## hexagonal ZrNiGa (P-62m)
r²SCAN results
formation energy per atom: -0.70 eV atom⁻¹

## C15 PuPt₂
LDA results
bulk modulus: 203 GPa

## trigonal Sr₂CdH₆ (P-3m1)
r²SCAN results
bulk modulus: 49 GPa

## Y2Sc3GaN6 (Pm)
PET-OMAD-S (machine-learned potential) results
mean atomic volume: 11.9 Å3/atom

## cubic Fe₇Ge (Fm-3m)
r²SCAN results
mean atomic volume: 12.2 Å3/atom

## tetragonal RbO₄Cl (P4₂/nmc)
PBEsol results
lowest optical-branch frequency at the BZ center (negative for an imaginary mode): 38.57 cm-1
direction-averaged optical dielectric constant: 2.197
directionally averaged long-wavelength refractive index: 1.482
optical anisotropy Δn (n_e − n_o): 0.001
measured: RbO4Cl (orthorhombic): refractive index 1.4701 (at 589 nm, single value)

## triclinic C₆H₂₈N₆S₆Ge₂ (P-1)
r²SCAN results
bulk modulus: 17 GPa

## rhombohedral Ga₆AsBi₅ (R3), lattice parameters set to Ga₆AsSb₅ values
HSE06 results
calculated band-gap energy: 0.00 eV

## C4H5F2NO2 (P21/c), at 3 GPa
HSE06+D3(BJ) results
electron effective mass m*: 2.68 m0

## tetragonal SrNbNO₂ (P4mm)
revPBE0 results
calculated band-gap energy: 4.26 eV
measured: SrNbNO2 (perovskite): optical gap 1.8 eV

## monoclinic RuO₄ (C2/c), +2% (001) biaxial strain, out-of-plane dimension fixed
GW (G₀W₀@PBEsol) results
calculated lowest direct band-gap energy E_dir: 4.981 eV

## monoclinic FeCo₃Au₃ (Cm), +3% [100] uniaxial strain, lateral dimensions fixed
HSE06 results
remark: doubtful: the cells may be in different spin or electronic states, so their differences needn't come from the stated change
net magnetic moment μ: 1.36 μB/atom